| Crystal | Case | Theory | Remark | ¹⁷O quadrupolar coupling constant C_Q [MHz] | Asymmetry parameter of the nuclear quadrupole interaction |
|---|---|---|---|---|---|
| a-InGaZnO4 | O atom (bonded to 1 In and 2 Ga; to 2 In and 2 Ga without the defect; 3.06 Å from the defect) at interstitial H (charge -1; as H on metal; nearest metals Zn at 1.6 Å, Zn at 1.7 Å, In at 3.2 Å, In at 3.2 Å and Ga at 3.3 Å) | r2SCAN | such values missed their lab check; a learned potential made the glass; usually not the lowest form at this charge | 3.47 | 0.73 |